First-principles data

An H atom (neighbours Ga at 1.67 Å (which has 4 O), Ga at 1.81 Å (4 O); nearest O at 2.28 and 2.35 Å) at interstitial H (charge -1; as H on metal; nearest metals Ga at 1.7 Å, Ga at 1.8 Å, Ga at 2.5 Å, In at 2.8 Å and Ga at 3.2 Å) in InGaZnO₄ quenched into the amorphous state at 270 K ps⁻¹ was studied in r2SCAN (remark: such values missed their lab check, which had only other elements; a learned potential made the glass; usually not the lowest form at this charge; includes a lasting rearrangement of the glass), where its electric quadrupole coupling constant C_Q of the ²H nucleus equals 0.053 MHz and its electric field gradient asymmetry parameter equals 0.68.